DFT results

We ran DFT-r2SCAN on the (10-1) surface plane of SrCa5O6 [C2/m, monoclinic] (SrCa5O6-terminated, with SrCa5O6 beneath, from the bulk band edges) and found that its EA is 0.15 eV. We ran DFT-HSE06 on the (001) surface plane of Gd2ZnO4 [C2/m, monoclinic] (O-terminated, with Gd beneath, from the bulk band edges) and found that its EA is 2.26 eV.